First-principles data

HSE06 hybrid DFT run on AlLaZn (Imm2), -1% biaxial strain in the (001) plane finished: volume per atom = 23.0 Å³ per atom
DFT-LDA run on CHfNb2 (Cmmm) finished: volume per atom = 15.5 Å³ per atom
DFT (PBEsol) run on Ca2GeSe4 (Ama2) finished: effective mass of electrons = 0.39 m_e
r²SCAN+rVV10 run on 2H-MoTe2 (P63/mmc), +1% uniaxial strain along [11-20], other dimensions held finished: lowest zone-center optical phonon frequency (negative if imaginary) = 22.90 cm^-1
r2SCAN meta-GGA run on AlNbTiW (P4mm) finished: basal-plane resistivity due to electron-phonon scattering at room temperature = 48.26 μΩ cm, c-axis electron-phonon resistivity at room temperature = 82.86 μΩ cm, λe-ph = 0.477, electron MFP at room temperature = 5.138 nm
r²SCAN+SOC run on Nb6C2ON3 (Cm), +1.2% biaxial strain in the (001) plane finished: computed band gap = 0.00 eV
CAM-B3LYP run on CaKP (P-62m) finished: computed minimum vertical band gap = 3.907 eV
r2SCAN meta-GGA run on Ga2MgSSeTe2 (P1) finished: computed band gap = 2.05 eV
HSE06 hybrid DFT run on Al3Bi2GaN2 (Cmm2) finished: computed band gap = 0.00 eV
HSE12 run on Cl6CsGeTl (P312) finished: computed band gap = 2.79 eV
DFT (PBEsol) run on AlCuMo (I4mm) (remark: without LO-TO splitting) finished: maximum zone-center phonon frequency (no LO-TO splitting) = 319 cm^-1
DFT (PBEsol) run on Y2AuCu (P4/mmm) finished: enthalpy of formation = -0.54 eV atom⁻¹
revTPSS run on AsBaLi (P6_3/mmc) finished: enthalpy of formation = -1.07 eV atom⁻¹
HSE06 hybrid DFT run on Cd2HgS6Zn3 (P3m1), -2% biaxial strain in the (10-10) plane finished: computed band gap = 1.91 eV
PBE0+SOC run on InAlGaAs2Sb (Cm) finished: alloy formation enthalpy from the Cm parent compounds InGa2As2Sb and InAl2As2Sb = 6.849 meV atom⁻¹
MS1 run on Ba2Br2CaClSb (P4/mmm), on the lattice of Sr2CaSbBr2Cl finished: computed band gap = 0.86 eV
DFT (PBEsol) run on BMo2P (P6_3/mmc) finished: lowest zone-center optical phonon frequency (negative if imaginary) = 128.3 cm^-1, basal-plane resistivity due to electron-phonon scattering at room temperature = 48.14 μΩ cm, c-axis electron-phonon resistivity at room temperature = 29.75 μΩ cm, λe-ph = 1.239, electron MFP at room temperature = 2.292 nm
r2SCAN meta-GGA run on MgZn2S2Se (Imm2) finished: effective mass of electrons = 0.20 m_e
HSE06 hybrid DFT run on AsBiFe4 (Imma) finished: volume per atom = 16.6 Å³ per atom
DFT-LDA run on sphalerite SeZn finished: computed minimum vertical band gap = 1.039 eV [measured: band gap = 2.69 eV (direct)]
r2SCAN meta-GGA run on ClCs2F3KRb (Pm) finished: effective mass of electrons = 0.46 m_e
HSE06 hybrid DFT run on V2CuSi (P4/mmm) finished: single-crystal elastic constant C33 = 336.6 GPa, single-crystal elastic constant C44 = 132.7 GPa, Poisson's ratio (Voigt–Reuss–Hill average) = 0.365
HISS+SOC run on Ga2Na2OSe3 (C2), +1% uniaxial strain along [010] finished: computed minimum vertical band gap = 3.434 eV
r2SCAN meta-GGA run on Y3NiLi2Al3 (P-62m) finished: net magnetic moment μ = 0.25 μB per atom
DFT (PBEsol) run on Au2CaMg (P4/mmm) finished: Debye characteristic temperature from elastic data = 210.1 K
r2SCAN meta-GGA run on Mg3Zn3Se5Te (P3m1) finished: volume per atom = 25.5 Å³ per atom
r2SCAN meta-GGA run on Cu2MgSc (Fm-3m), -1% biaxial strain in the (111) plane finished: electronic DOS in a window of about ±0.2 eV centered on the Fermi energy = 0.615 states/eV per atom, average Fermi velocity = 5.407 10⁵ m/s, strain energy per atom = 1.897 meV atom⁻¹, average in-plane normal stress (+ tensile, − compressive) = -1.909 GPa
r2SCAN meta-GGA run on Ba2O6RuSr (I4/m), -1.5% biaxial strain in the (001) plane (remark: not the ground state) finished: electronic DOS in a window of about ±0.2 eV centered on the Fermi energy = 0.403 states/eV per atom, spin polarization ratio near the Fermi energy = 99.99 %, largest atomic spin magnetic moment = 1.178 Bohr magnetons, strain energy per atom = 3.886 meV atom⁻¹, average in-plane normal stress (+ tensile, − compressive) = -2.999 GPa
vdW-DF2 run on ordered WS1.5Te0.5 (P3m1), -1% uniaxial strain along [11-20] finished: volume per atom = 22.2 Å³ per atom
DFT-LDA run on Ge2NiPdSi2 (R-3m) finished: electronic DOS in a window of about ±0.2 eV centered on the Fermi energy = 0.354 states/eV per atom
TPSS run on As2HfTi2Zr (I4mm), at 10 GPa finished: electronic DOS in a window of about ±0.2 eV centered on the Fermi energy = 0.473 states/eV per atom
HSE06 hybrid DFT run on CsCl-type InRh (Pm-3m), -3% biaxial strain in the (001) plane finished: lowest zone-center optical phonon frequency (negative if imaginary) = 170.2 cm^-1